Calculated properties

Formula & Symmetry & System & Theory & Electronic permittivity with the gap widened to HSE06's & Static permittivity with the gap widened to HSE06's \\
\hline
wurtzite BeO & P63mc & carriers: electrons & PBEsol, with the gap widened to HSE06's & 2.9 & 6.9 \\
monoclinic ZnBe$_2$Te$_3$ (zinc beryllium telluride) & Cc & - & PBEsol, with the gap widened to HSE06's & 7.1 & 8.7 \\
chalcopyrite MgSiP$_2$ & - & - & PBEsol, with the gap widened to HSE06's & 7.7 & 10.2 \\
trigonal MoSeS & P-3m1 & - & PBEsol, with the gap widened to HSE06's & 11.1 & 11.4 \\